Simulation summary

reaction MoF6(g) + 3/4 Si2Cl6(g) + 9/4 H2(g) → Mo(s) + 3/2 SiF4(g) + 9/2 HCl(g); RPBE//rev-vdW-DF2 (remark: this method missed its lab check, putting depositions too far uphill); ΔE_rxn (electronic) -2.80 eV; reaction free energy at 200 °C with each gas at 1 bar -4.18 eV; reaction free energy at 300 °C with each gas at 1 bar -4.47 eV; reaction free energy at 400 °C with each gas at 1 bar -4.75 eV
reaction Ru(CH2CHCH2)2(cod)(g) + 39 O3(g) → Ru(s) + 14 CO2(g) + 39 O2(g) + 11 H2O(g), cod: 1,5-cyclooctadiene; RPBE//rev-vdW-DF2 (remark: this method missed its lab check, putting depositions too far uphill); ΔE_rxn (electronic) -138.65 eV; reaction free energy at 200 °C with each gas at 1 bar -155.05 eV; reaction free energy at 300 °C with each gas at 1 bar -158.60 eV; reaction free energy at 400 °C with each gas at 1 bar -162.06 eV
reaction Al(CH3CH(CH2)CH3)3(g) + Co(EtCp)2(g) → CoAl(s) + 2 cyclo[C(CHCH3)CHCHCHCH](g) + CH3CH(CH3)CH3(g) + 2 CH3C(CH2)CH3(g) + 3/2 H2(g); r2SCAN+rVV10//rev-vdW-DF2 (remark: this method missed its lab check, putting depositions too far uphill); ΔE_rxn (electronic) 2.09 eV; reaction free energy at 200 °C with each gas at 1 bar -1.58 eV; reaction free energy at 300 °C with each gas at 1 bar -2.25 eV; reaction free energy at 400 °C with each gas at 1 bar -2.91 eV
reaction 6 Al(CH3CH(CH2)CH3)3(g) + 1/2 [ScI3]2(g) → Al3Sc(s) + 3 Al(CH3CH(CH2)CH3)2I(g) + 12 CH3C(CH2)CH3(g) + 6 H2(g); RPBE//rev-vdW-DF2 (remark: this method missed its lab check, putting depositions too far uphill); ΔE_rxn (electronic) 5.28 eV; reaction free energy at 200 °C with each gas at 1 bar -6.69 eV; reaction free energy at 300 °C with each gas at 1 bar -8.82 eV; reaction free energy at 400 °C with each gas at 1 bar -10.96 eV